{"formula": "Ni1 S6 Ti3", "sg": "R-3", "case": "(11-20) facet, 8.6 Å thick film", "xc": "PET-OMat-S (machine-learned potential)", "surface energy σ [J m-2]": 0.5}
{"formula": "Se2 Zr1", "sg": "R-3m", "xc": "rev-vdW-DF2", "shear modulus (VRH average) [GPa]": 15.15, "isotropic Young's modulus in the Voigt–Reuss–Hill (VRH) scheme [GPa]": 39.26, "c11 [GPa]": 107.4, "c12 [GPa]": 22.93, "c13 [GPa]": 9.50, "c33 [GPa]": 35.08}
{"formula": "CdAlCl4", "sg": "P-1", "xc": "HSE06+D3", "mean atomic volume [Å3/atom]": 29}
{"formula": "Ag3 La4 Pd1", "sg": "P4/mmm", "case": "substitutional Zn impurity at the Pd site, 1 in every 4 substituted", "xc": "r²SCAN+SOC", "density of electronic states g(E) within roughly 0.4 eV on either side of the Fermi level [states/eV per atom]": 0.885}
{"formula": "Se4 Ta1 W1", "sg": "Pmma", "xc": "rVV10", "remark": "without LO-TO splitting", "highest phonon wavenumber at q = 0 (without LO–TO splitting) [cm-1]": 268}
{"formula": "Mo3 S10 Ta2", "case": "neutral S vacancy defect (site 1 of 5) in a sheet, 30-site supercell, all Δμ = 0 relative to the elemental phases", "xc": "MACE-MPA-0 (machine-learned potential)", "formation enthalpy [eV]": 2.3}
{"formula": "Cd2Hg2Se3Te", "sg": "P1", "case": "neutral Se vacancy (site 1 of 3), 32-atom cell", "xc": "N12-SX", "calculated max. energy gap near EF [eV]": 1.075, "calculated E_LUMO − E_HOMO [eV]": 1.075}
{"formula": "Hf2IrSi2", "sg": "P4/mbm", "case": "(100) surface, 12.4 Å film", "xc": "optPBE-vdW", "calculated electronic band gap [eV]": 0.0}